First-principles data

Within DFT-r2SCAN, Ni15PtGe4 [P4/mmm] is found to have a calculated density of 10.11 g/cm³, a decomposition energy (negative if stable) of 27 meV per atom, an atomization energy per atom of 4.74 eV atom⁻¹ and a DOS at the Fermi level of 0.88 per eV per atom. Within DFT-r2SCAN, V₃C [#71] is found to have a calculated density of 6.00 g/cm³, an atomization energy per atom of 5.63 eV atom⁻¹ and a DOS at the Fermi level of 0.885 per eV per atom. Within r²SCAN+rVV10, InLi₅S₄ [#59] is found to have a calculated density of 2.43 g/cm³, a decomposition energy (negative if stable) of 31 meV per atom and an atomization energy per atom of 3.63 eV atom⁻¹. Experiment gives ZnTe (F-43m) a density of 5.636 g/cm³ (cubic, single crystal, 298 K) and a cohesive energy of 109 kcal/mol (ZnS type, atomization enthalpy at 298 K, thermochemical cycle). ZnTe [#216] was studied in DFT-r2SCAN, where its calculated density equals 5.61 g/cm³, its decomposition energy (negative if stable) equals -402 meV per atom and its atomization energy per atom equals 2.44 eV atom⁻¹. Pt₆TaHf [#194] was studied in DFT-r2SCAN, where its calculated density equals 20.05 g/cm³, its decomposition energy (negative if stable) equals 28 meV per atom, its atomization energy per atom equals 6.98 eV atom⁻¹ and its DOS at the Fermi level equals 0.37 per eV per atom. Within DFT-r2SCAN, Mg₅As₃O₁₂F [#176] is found to have a calculated density of 3.91 g/cm³, a decomposition energy (negative if stable) of 61 meV per atom and an atomization energy per atom of 4.78 eV atom⁻¹. Ba3Ag3Au2 [Cmcm] was studied in DFT-r2SCAN, where its calculated density equals 7.57 g/cm³, its decomposition energy (negative if stable) equals 16 meV per atom, its atomization energy per atom equals 3.20 eV atom⁻¹ and its DOS at the Fermi level equals 0.45 per eV per atom. Within DFT-r2SCAN, TaLaSi₃ [#194] is found to have a calculated density of 6.92 g/cm³, a decomposition energy (negative if stable) of 15 meV per atom, an atomization energy per atom of 5.82 eV atom⁻¹ and a DOS at the Fermi level of 0.48 per eV per atom. Within DFT-r2SCAN, Nb₂O₁₃Se₄ [#7] is found to have a calculated density of 4.26 g/cm³, a decomposition energy (negative if stable) of -21 meV per atom and an atomization energy per atom of 4.68 eV atom⁻¹. Within DFT-r2SCAN, InZn₃CuS₅ [#20] is found to have a calculated density of 4.39 g/cm³, a decomposition energy (negative if stable) of 5 meV per atom and an atomization energy per atom of 3.39 eV atom⁻¹. Within DFT-r2SCAN, Au₃Pt₂Y [#189] is found to have a calculated density of 15.71 g/cm³, a decomposition energy (negative if stable) of 111 meV per atom, an atomization energy per atom of 4.83 eV atom⁻¹ and a DOS at the Fermi level of 0.31 per eV per atom. Within DFT-r2SCAN, Ti2NbAl5 [P4/mmm] is found to have a calculated density of 4.23 g/cm³, a decomposition energy (negative if stable) of 37 meV per atom, an atomization energy per atom of 4.65 eV atom⁻¹ and a DOS at the Fermi level of 0.41 per eV per atom. Within DFT-r2SCAN, MnNbSi [#189] is found to have a calculated density of 6.78 g/cm³, a decomposition energy (negative if stable) of 11 meV per atom, an atomization energy per atom of 5.38 eV atom⁻¹ and a DOS at the Fermi level of 0.56 per eV per atom. Experimentally, WFeO4 (P2/c) has a density of 7.5 g/cm³. wolframite-type WFeO₄ was studied in r²SCAN+U, where its calculated density equals 7.46 g/cm³ and its decomposition energy (negative if stable) equals -78 meV per atom. Within DFT-r2SCAN, Mo3Ni2N [P4132] is found to have a calculated density of 9.65 g/cm³, a decomposition energy (negative if stable) of -47 meV per atom, an atomization energy per atom of 5.44 eV atom⁻¹ and a DOS at the Fermi level of 0.39 per eV per atom. Nb₂LiSe₄ [#164] was studied in r²SCAN+rVV10, where its calculated density equals 6.13 g/cm³, its decomposition energy (negative if stable) equals 19 meV per atom, its atomization energy per atom equals 4.86 eV atom⁻¹ and its DOS at the Fermi level equals 0.49 per eV per atom. Pr2Ni3Rh [R-3m] was studied in DFT-r2SCAN, where its calculated density equals 9.25 g/cm³, its decomposition energy (negative if stable) equals 34 meV per atom and its DOS at the Fermi level equals 0.84 per eV per atom. MgCd2Se3 [Cmc21] was studied in r²SCAN+rVV10, where its calculated density equals 4.88 g/cm³, its decomposition energy (negative if stable) equals 6 meV per atom and its atomization energy per atom equals 3.06 eV atom⁻¹. RuB₄ [#59] was studied in DFT-r2SCAN, where its calculated density equals 5.93 g/cm³, its decomposition energy (negative if stable) equals 98 meV per atom, its atomization energy per atom equals 6.28 eV atom⁻¹ and its DOS at the Fermi level equals 0.05 per eV per atom. Within r²SCAN+rVV10, MgY₅Te₄ [#87] is found to have a calculated density of 5.56 g/cm³, a decomposition energy (negative if stable) of 83 meV per atom, an atomization energy per atom of 4.54 eV atom⁻¹ and a DOS at the Fermi level of 0.36 per eV per atom. Within DFT-r2SCAN, InY₃O₆ [#36] is found to have a calculated density of 5.76 g/cm³, a decomposition energy (negative if stable) of 57 meV per atom and an atomization energy per atom of 6.49 eV atom⁻¹. Co₂₀Ti₃B₆ [#225] was studied in DFT-r2SCAN, where its calculated density equals 8.05 g/cm³, its decomposition energy (negative if stable) equals 77 meV per atom, its atomization energy per atom equals 5.29 eV atom⁻¹ and its DOS at the Fermi level equals 0.58 per eV per atom. Experimentally, GaP (zincblende, F-43m) has a density of 4.13 g/cm³ (300 K) and a cohesive energy of 174 kcal/mol. Within DFT-r2SCAN, wurtzite GaP [P63mc] is found to have a calculated density of 4.13 g/cm³, a decomposition energy (negative if stable) of 10 meV per atom and an atomization energy per atom of 3.63 eV atom⁻¹. Fe5Co [Cmmm] was studied in DFT-r2SCAN, where its calculated density equals 8.10 g/cm³, its decomposition energy (negative if stable) equals 5 meV per atom, its atomization energy per atom equals 4.76 eV atom⁻¹ and its DOS at the Fermi level equals 0.54 per eV per atom. Within DFT-r2SCAN, InY₄N₃ [#194] is found to have a calculated density of 5.95 g/cm³, a decomposition energy (negative if stable) of 31 meV per atom, an atomization energy per atom of 5.75 eV atom⁻¹ and a DOS at the Fermi level of 0.23 per eV per atom. Cs3Bi7Se12 [Cm] was studied in DFT-r2SCAN, where its calculated density equals 6.26 g/cm³, its decomposition energy (negative if stable) equals 2 meV per atom and its atomization energy per atom equals 2.92 eV atom⁻¹. Within DFT-r2SCAN, PdMgTe [#216] is found to have a calculated density of 6.67 g/cm³, a decomposition energy (negative if stable) of 38 meV per atom, an atomization energy per atom of 3.44 eV atom⁻¹ and a DOS at the Fermi level of 0.03 per eV per atom. VNb₄Li₃O₁₂ [#1] was studied in DFT-r2SCAN, where its calculated density equals 4.94 g/cm³, its decomposition energy (negative if stable) equals 31 meV per atom, its atomization energy per atom equals 6.18 eV atom⁻¹ and its DOS at the Fermi level equals 0.18 per eV per atom. In₂Mg₃Se₆ [#146] was studied in r²SCAN+rVV10, where its calculated density equals 4.23 g/cm³, its decomposition energy (negative if stable) equals 39 meV per atom and its atomization energy per atom equals 3.53 eV atom⁻¹. In experiments on CoMg2H5 (P4/nmm), the density is 2.82 g/cm³. CoMg₂H₅ [#129] was studied in r²SCAN+rVV10, where its calculated density equals 2.96 g/cm³, its decomposition energy (negative if stable) equals -60 meV per atom and its atomization energy per atom equals 2.85 eV atom⁻¹. Within DFT-r2SCAN, Sn₉Mg₂O₁₃ [#12] is found to have a calculated density of 6.05 g/cm³, a decomposition energy (negative if stable) of 120 meV per atom, an atomization energy per atom of 4.57 eV atom⁻¹ and a DOS at the Fermi level of 0.04 per eV per atom. LiGe₂N₃ [#36] was studied in DFT-r2SCAN, where its calculated density equals 4.86 g/cm³, its decomposition energy (negative if stable) equals -120 meV per atom and its atomization energy per atom equals 4.40 eV atom⁻¹.